Computed values

At the GGA-PBEsol level, the (001) face of monoclinic Pt2Pd8Sn (C2/m) (17.8 Å film) shows a work function Φ of 5.03 eV. At the HSE06 hybrid DFT level, the (11-20) face of rhombohedral Ti3WRu4 (R-3m) (10.8 Å film) shows a work function Φ of 4.70 eV. At the GGA-PBEsol level, the (010) surface of Sc6AsS5 (C2/m) (5.5 Å film) shows a work function Φ of 2.90 eV. According to HSE12s, the (010) surface of Hf2ZrCoCu2Al3 (Amm2) (22.3 Å film) has a work function Φ of 3.47 eV. At the GGA-PBEsol level, the (010) surface of Au5Zn2Al2 (C2/m) (6.5 Å film) shows a work function Φ of 4.72 eV. At the HSEsol level, the (100) face of tetragonal AuCu2Zn (I-4m2) (5.6 Å film) shows a work function Φ of 4.53 eV. According to MS-PBEl, the (11-20) face of trigonal InAuCuBi (P3m1) (6.5 Å film) has a work function Φ of 4.33 eV. At the v2-sregTM level, the (110) surface of CaZrIr2 (P4/mmm) (11.4 Å film) shows a work function Φ of 3.78 eV. According to rev-vdW-DF2, the (10-10) face of trigonal Y3Ag2Al (P-3m1) (8.7 Å film) has a work function Φ of 3.31 eV. At the r2SCAN meta-GGA level, the (11-20) face of hexagonal SrPtSb (P-6m2) (11.3 Å film) shows a work function Φ of 3.83 eV. At the GGA-PBEsol level, the (100) face of monoclinic KEuPdO3 (C2/m) (18.9 Å film) shows a work function Φ of 3.00 eV. According to optPBE-vdW, the (010) face of monoclinic Sr4Cu2Al3 (C2/m) (4.0 Å film) has a work function Φ of 2.67 eV.